Computed values

compound & system & functional & remark & site-averaged size of the nuclear quadrupole coupling constant C_Q of ⁷¹Ga over 5 sites with 4 O neighbors [MHz] \\
\hline
amorphous Ga-Zn oxide (Ga:Zn = 5:1) & metal with a share of the trapped electrons at an O vacancy holding one H (charge -1; with two electrons trapped on metals) & HSE06 on r²SCAN geometries & such values missed their lab check; a learned potential made the glass; some sites include a lasting rearrangement of the glass & 20.9 \\